First-principles data

InAl2N3 in Cm, C substituting for N (site 2 of 6), 1 in 18 by PBEsol => total spin magnetic moment of the cell 1 μB, maximum spin magnetic moment on a single atom 0.286 μB
Heusler Co2GaMn, neutral gallium-on-cobalt antisite defect (Ga_Co), 32-atom simulation cell by PBE (remark: doubtful) => total spin magnetic moment of the cell 33.26 μB
AlGa3N3P in Cm, zinc dopant on a gallium site (Zn_Ga) (site 3 of 3), x_Zn = 5.56% by r²SCAN (remark: doubtful) => total spin magnetic moment of the cell 0.333 μB, maximum spin magnetic moment on a single atom 0.054 μB
beta-AlF3, tin dopant on an aluminum site (Sn_Al) (site 1 of 2), 1 out of 6 by PW91 => total spin magnetic moment of the cell 0.999 μB, maximum spin magnetic moment on a single atom 0.365 μB
GaAlInN3 in P3m1, C substituting for N (next to 3 Ga and 3 In), 8.33% C by PBEsol (remark: doubtful) => total spin magnetic moment of the cell 0.247 μB, maximum spin magnetic moment on a single atom 0.062 μB
ordered Sc2S0.5Se1.5Te, arsenic dopant on a tellurium site (As_Te) in a sheet, 1 out of 4 by PBEsol (remark: doubtful) => total spin magnetic moment of the cell 0.000 μB, maximum spin magnetic moment on a single atom 0.000 μB
beta-NaS, neutral sulfur-on-sodium antisite defect (S_Na) (site 2 of 2), 32-atom simulation cell by PBE+D3(BJ) => total spin magnetic moment of the cell 0.998 μB, maximum spin magnetic moment on a single atom 0.187 μB
Ge6Si5Sn in Cm, neutral vacancy on the germanium sublattice (V_Ge) (site 4 of 6), 36-atom simulation cell by WC => total spin magnetic moment of the cell 0.034 μB, maximum spin magnetic moment on a single atom 0.014 μB
Li3Sb in Fm-3m, neutral vacancy on the antimony sublattice (V_Sb), 64-atom simulation cell by PBEsol (remark: doubtful) => total spin magnetic moment of the cell 0.244 μB, maximum spin magnetic moment on a single atom 0.001 μB
Cd2MgSeTe2 in P3m1, neutral vacancy on the magnesium sublattice (V_Mg), 24-atom simulation cell by PBE+D3 (remark: doubtful) => total spin magnetic moment of the cell 0.326 μB, maximum spin magnetic moment on a single atom 0.050 μB
ordered In0.5Al0.5P0.5As0.5 in Pm, neutral vacancy on the phosphorus sublattice (V_P) (site 1 of 3), 24-atom simulation cell by PBEsol (remark: doubtful: the moment doesn't fit the electron count, so bands are partly filled on this k-mesh) => total spin magnetic moment of the cell 0.630 μB, maximum spin magnetic moment on a single atom 0.041 μB
rocksalt CdO, chromium dopant on a cadmium site (Cr_Cd), x_Cr = 6.25% by AM05 (remark: doubtful: the moment doesn't fit the electron count, so bands are partly filled on this k-mesh) => total spin magnetic moment of the cell 3.037 μB, maximum spin magnetic moment on a single atom 2.832 μB
AsSe3Tl3 in R3m, phosphorus dopant on a selenium site (P_Se), 1 out of 12 by r²SCAN => total spin magnetic moment of the cell 1 μB, maximum spin magnetic moment on a single atom 0.240 μB
Be5O4S in R3m, neutral vacancy on the beryllium sublattice (V_Be) (site 1 of 5), 40-atom simulation cell by LDA (remark: doubtful) => total spin magnetic moment of the cell 0.213 μB, maximum spin magnetic moment on a single atom 0.048 μB
CaCrF4 in I4/mcm, neutral vacancy on the fluorine sublattice (V_F), 24-atom simulation cell by PBEsol => total spin magnetic moment of the cell 17 μB, maximum spin magnetic moment on a single atom 3.727 μB
WO3 in Pm-3m, neutral W vacancy, 32-atom cell by PBE => total spin magnetic moment of the cell 6.001 μB, maximum spin magnetic moment on a single atom 0.698 μB
LaNb2O8Y in C2, neutral vacancy on the niobium sublattice (V_Nb) (site 2 of 2), 24-atom simulation cell by r²SCAN => total spin magnetic moment of the cell 5 μB, maximum spin magnetic moment on a single atom 1.286 μB
ordered AlTe0.5Se0.5 in P63mc, phosphorus dopant on a selenium site (P_Se), 1 out of 8 by r²SCAN (remark: doubtful: the moment doesn't fit the electron count, so bands are partly filled on this k-mesh) => total spin magnetic moment of the cell 0.556 μB, maximum spin magnetic moment on a single atom 0.078 μB
ordered Si0.75Ge0.25O2 in Cmmm, bismuth dopant on a silicon site (Bi_Si) (site 2 of 2), 1 out of 6 by LDA (remark: doubtful) => total spin magnetic moment of the cell 0.351 μB, maximum spin magnetic moment on a single atom 0.058 μB
Mg5O6Zn in C2/m, copper dopant on a magnesium site (Cu_Mg) (site 2 of 3), x_Cu = 10% by PBEsol => total spin magnetic moment of the cell 0.999 μB, maximum spin magnetic moment on a single atom 0.566 μB
O10Ta3V in Amm2, molybdenum dopant on a tantalum site (Mo_Ta) (site 3 of 3), 1 out of 9 by r2SCAN+rVV10 => total spin magnetic moment of the cell 1 μB, maximum spin magnetic moment on a single atom 0.659 μB
ordered Mg0.75Zn0.25O in Pm-3m, neutral vacancy on the magnesium sublattice (V_Mg), 32-atom simulation cell by PBEsol (remark: doubtful: the moment doesn't fit the electron count, so bands are partly filled on this k-mesh) => total spin magnetic moment of the cell 0.764 μB, maximum spin magnetic moment on a single atom 0.048 μB
Mg4O8SiTi in P3m1, fluorine dopant on an oxygen site (F_O) (site 1 of 4), x_F = 12.5% by PBEsol => total spin magnetic moment of the cell 0.987 μB, maximum spin magnetic moment on a single atom 0.810 μB
Mg2Zn2SiGeS8 in C2/m, Sb substituting for Ge, 1 in 4 by r2SCAN+D3(BJ)-ATM (remark: doubtful: the moment doesn't fit the electron count, so bands are partly filled on this k-mesh) => total spin magnetic moment of the cell 0.750 μB, maximum spin magnetic moment on a single atom 0.102 μB